compound  space group  system  theory  remark  compression modulus [GPa]
Pt2RuNiSi4  Pm  -  MACE-MPA-0 (machine-learned potential)  -  189
LiTiCoSn  No. 216  -  PBEsol  -  134
Al₄Te₂SeS  No. 160  -  PET-OMAD-S+D3(BJ) (machine-learned potential)  -  36
Pb₅SnTe₆  No. 12  -  GFN1-xTB (tight binding)  -  98
BaCaBi  No. 129  at the lattice parameters of BaCaSb  PET-MAD-S 1.6 (machine-learned potential)  -  32
TiCuSi  No. 194  -  HSE06  -  158
Cd5MnPt6  Immm  -  PBEsol  -  172
Ni₂Pt₇  No. 69  -  PBEsol  -  270
FePd₆Ni  No. 123  -  MACE-MPA-0 (machine-learned potential)  -  167
LaFe₂Ga  No. 194  -  HSE06  -  68
Ba₂IrPdO₆  No. 225  -  PBEsol  doubtful: the cells may be in different spin or electronic states, so their differences needn't come from the stated change  144
NbS  No. 109  -  LDA  -  209
Lu₂CCl₂  No. 164  at the lattice parameters of Sc₂CCl₂  MACE-MPA-0+D3(BJ) (machine-learned potential)  -  74
W3Pt  Pm-3n  -  PET-OMat-S (machine-learned potential)  -  283
CoPtNi₄  No. 6  -  EAM (force field)  -  192
Mn₃Fe₂Co  No. 6  -  PET-OMat-S (machine-learned potential)  -  107